Calculated properties

Within r2SCAN+rVV10, Sn(100) on a Sb(0001) substrate is found to have an ideal work of separation (W_sep) of 0.511 J m⁻², a smallest cross-interface atomic separation of 3.10 Å and a contact potential difference Φ(Sn) − Φ(Sb) of -0.0284 eV.

F-43m ZnSe(110) on Pnnm InS(010) was studied in r2SCAN+rVV10, where its ideal work of separation (W_sep) equals 0.769 J m⁻², its smallest cross-interface atomic separation equals 2.26 Å and its interfacial dipole energy equals -0.996 eV.

Within r2SCAN+rVV10, Ag(111) on an Ag3PS4(010) substrate (remark: this method failed a lab check: work of separation) is found to have an ideal work of separation (W_sep) of 0.926 J m⁻².

the K(110)/baddeleyite-type ZrO2(111) interface was studied in r2SCAN+rVV10 (remark: this method failed a lab check: a work of adhesion's change between two substrates), where its separation work equals 0.390 J m⁻², its interfacial work of adhesion (bounded above by 2γ of the metal) equals 0.265 J m⁻² and its contact angle θ equals 0 degrees.

Within r2SCAN+rVV10, Pnna GeAsSe(001) on P-1 HfZrO4(001) [baddeleyite (001)] is found to have an ideal work of separation (W_sep) of 0.527 J m⁻², a smallest cross-interface atomic separation of 2.81 Å and an interfacial dipole energy of -0.812 eV.

the CuZn(110)/ThO2(111) interface was studied in r2SCAN+rVV10 (remark: this method failed a lab check: a work of adhesion's change between two substrates), where its separation work equals 0.750 J m⁻², its interfacial work of adhesion (bounded above by 2γ of the metal) equals 0.749 J m⁻² and its contact angle θ equals 122 degrees.

Within r2SCAN+rVV10, hexagonal Co(10-10) on a SrSi6N8(010) substrate (remark: this method failed a lab check: work of separation) is found to have an ideal work of separation (W_sep) of 2.43 J m⁻².

Within r2SCAN+rVV10, Fm-3m HfN(100) on P212121 BaSiO3(001) (remark: this method failed a lab check: work of separation) is found to have an ideal work of separation (W_sep) of 0.785 J m⁻².

Pm-3m K3OI(100) on Fd-3m Si(100) was studied in r2SCAN+rVV10, where its ideal work of separation (W_sep) equals 2.54 J m⁻², its smallest cross-interface atomic separation equals 1.67 Å and its interfacial dipole energy equals -3.52 eV.

Within r2SCAN+rVV10, Cu2WS4(001) on a ZnO(11-20) substrate is found to have an ideal work of separation (W_sep) of 0.548 J m⁻², a smallest cross-interface atomic separation of 2.55 Å and an interfacial dipole energy of -1.02 eV.

Within r2SCAN+rVV10, YScO3(100) on a Si(100) substrate, coincidence cell 4 is found to have an ideal work of separation (W_sep) of 1.53 J m⁻², a smallest cross-interface atomic separation of 1.71 Å and an interfacial dipole energy of -2.05 eV.

Within r2SCAN+rVV10, CuAlTe2(110) on a GeSb2Te4(0001) substrate is found to have an ideal work of separation (W_sep) of 0.179 J m⁻², a smallest cross-interface atomic separation of 2.93 Å and an interfacial dipole energy of 0.482 eV.

Within r2SCAN+rVV10, HfSiO4(100) on a Zn2SnO4(001) [spinel (100)] substrate is found to have an ideal work of separation (W_sep) of 1.47 J m⁻², a smallest cross-interface atomic separation of 2.04 Å and an interfacial dipole energy of 0.766 eV.

I4/mmm La2O2Te(103) on I4/mmm Pr2O2Te(103) was studied in r2SCAN+rVV10, where its ideal work of separation (W_sep) equals 1.74 J m⁻², its smallest cross-interface atomic separation equals 2.36 Å and its interfacial dipole energy equals -0.178 eV.

hexagonal ZnS(0001)A on a TeO2(110) substrate was studied in r2SCAN+rVV10, where its ideal work of separation (W_sep) equals 0.953 J m⁻², its smallest cross-interface atomic separation equals 1.89 Å and its interfacial dipole energy equals -0.0346 eV.

Within r2SCAN+rVV10, Pm-3m CsBr(110) on Fddd SrN6(011) is found to have an ideal work of separation (W_sep) of 0.455 J m⁻², a smallest cross-interface atomic separation of 3.11 Å and an interfacial dipole energy of -1.30 eV.

Sn(110) on a MoSi2(101) substrate was studied in r2SCAN+rVV10, where its ideal work of separation (W_sep) equals 2.07 J m⁻², its smallest cross-interface atomic separation equals 2.78 Å and its contact potential difference Φ(Sn) − Φ(MoSi2) equals -0.586 eV.

I4/mmm Sr4P2O(101) on P212121 BaSiO3(001) was studied in r2SCAN+rVV10, where its ideal work of separation (W_sep) equals 0.778 J m⁻², its smallest cross-interface atomic separation equals 2.47 Å and its interfacial dipole energy equals 0.473 eV.

Within r2SCAN+rVV10, Mg(0001) on YOF(0001) (rhombohedral oxyfluoride structure) (remark: this method failed a lab check: a work of adhesion's change between two substrates) is found to have a separation work of 0.300 J m⁻², an interfacial work of adhesion (bounded above by 2γ of the metal) of 0.298 J m⁻² and a contact angle θ of 123 degrees.

NbC(100) on a ScTaO4(010) substrate was studied in r2SCAN+rVV10 (remark: this method failed a lab check: work of separation), where its ideal work of separation (W_sep) equals 0.991 J m⁻².

AlB2-type YSi2(10-10) on a NbC(100) substrate was studied in r2SCAN+rVV10, where its ideal work of separation (W_sep) equals 1.54 J m⁻², its smallest cross-interface atomic separation equals 1.84 Å and its contact potential difference Φ(YSi2) − Φ(NbC) equals 0.895 eV.

the Bi(0001)/V2C(111) interface was studied in r2SCAN+rVV10, where its separation work equals 1.81 J m⁻², its contact angle θ equals 0 degrees and its vertical distance across the interface equals 1.35 Å.

SnF3(111) on a hexagonal MoS2(0001) substrate was studied in r2SCAN+rVV10, where its ideal work of separation (W_sep) equals 0.168 J m⁻², its smallest cross-interface atomic separation equals 3.10 Å and its interfacial dipole energy equals 0.265 eV.

Pd2Si(11-21) on a Hf(10-11) substrate was studied in r2SCAN+rVV10, where its ideal work of separation (W_sep) equals 4.09 J m⁻², its smallest cross-interface atomic separation equals 2.70 Å and its contact potential difference Φ(Pd2Si) − Φ(Hf) equals 1.08 eV.